Computed values

Crystal	Symmetry	Case	Method	Remark	Result
ThCu4Zn	F-43m	(331) surface	r²SCAN	-	surface energy σ 1.68 J m-2
LuIr2Ge2	P4/nmm	(103) surface	r²SCAN	-	workfunction 4.46 eV
BaIr2Si2	I4/mmm	-	r²SCAN	-	ρ_calc 9.36 g/cm³; atomisation energy per atom 6.03 eV/atom; total density of states (TDOS) at E_F 0.204 per eV per atom
In4As3P	P-43m	-	r2SCAN+rVV10	-	bulk modulus B 63 GPa
MgNiIr5CdB2	Cmmm	(210) surface, no spin	r2SCAN+U	perhaps lowered by a distortion	surface energy σ 1.99 J m-2
Li2PbSiO4	I-42m	-	HSE	-	calculated lowest direct bandgap 4.56 eV; calculated SOC-corrected band gap 3.76 eV
NaCu4Cd7	P4/mbm	-	GGA-PBEsol	-	bulk modulus B 75 GPa
Mn2Ga3Se6	C2/m	-	r2SCAN+rVV10	-	bulk modulus B 33 GPa
MgTi2N3	C2/m	-	r²SCAN	-	ρ_calc 4.67 g/cm³; ΔE vs. competing phases -8 meV/atom; atomisation energy per atom 5.95 eV/atom; total density of states (TDOS) at E_F 0.21 per eV per atom
Ba3AsCl3	Pm-3m	-	r2SCAN+rVV10	-	shear modulus of elasticity 18 GPa; E 45 GPa
NaBaHfSbO6	F-43m	(100) surface	r²SCAN	may be polar	surface energy σ 1.29 J m-2
Na2Se2O5	P2_1/m	(001) surface	r²SCAN	-	ionization energy 6.22 eV
Ti6SiS14	R-3	-	HSE06+D3	-	ρ_calc 3.07 g/cm³; ΔE vs. competing phases 72 meV/atom
Sr2TiGeO6	P4/mmm	-	LDA	-	formation energy from the elements -3.08 eV/atom
Sc10RuRhPd6CuHg	P4mm	interstitial hydrogen	r²SCAN	-	interstitial hydrogen binding energy 0.55 eV; volume change on inserting one H atom 2.5 Å^3
FeAlB	Cmcm	-	r²SCAN	-	net spin moment 0.49 μB per atom
Mg5NiPt2O8	P4/mmm	-	r2SCAN+U	-	atomic volume 11.0 A^3/atom
Hf3Ta2Si3	P63/mcm	-	r²SCAN	-	ρ_calc 11.77 g/cm³; ΔE vs. competing phases 24 meV/atom; atomisation energy per atom 6.91 eV/atom; total density of states (TDOS) at E_F 0.51 per eV per atom
Mg16PdTi15O48	R3	-	r²SCAN	-	ρ_calc 4.03 g/cm³; ΔE vs. competing phases 27 meV/atom; atomisation energy per atom 6.08 eV/atom
NiCo3Ge6Te6	R-3	(0001) surface	r²SCAN	-	workfunction 4.71 eV
HfMoO5	Pnma	-	HSE	-	calculated E_gap 3.81 eV
LiLa3N	Pm-3m	-	r2SCAN+rVV10	-	ρ_calc 5.34 g/cm³; atomisation energy per atom 4.39 eV/atom; total density of states (TDOS) at E_F 1.091 per eV per atom
SrLaAlTiO6	P4mm	-	r²SCAN	-	atomic volume 11.4 A^3/atom
NaBeN	P4/nmm	-	r²SCAN	-	formation energy from the elements -0.66 eV/atom
Sc3SbTe3	P-3	-	r2SCAN+rVV10	-	formation energy from the elements -1.35 eV/atom
Rb5SiO4(OH)	C2/m	(11-2) surface	r²SCAN	-	ionization energy 2.57 eV
LiAlSnSiN4	I-4	-	r²SCAN	-	net spin moment 0.00 μB per atom
Sc13Hf15N29	Cm	-	r2SCAN+rVV10	-	atomic volume 11.6 A^3/atom
KTlHg2S4	I222	-	HSE	-	calculated lowest direct bandgap 2.64 eV
Ta3NbGeC3S	C2/m	-	r²SCAN	-	net spin moment 0.00 μB per atom
cubic SrTaO3	-	-	r²SCAN	-	bulk modulus B 201 GPa
Ge4TeSe3	R-3m	elements: metals	r2SCAN+rVV10	-	energy cost of the most favourable interchange of two atoms of different species 1.64 eV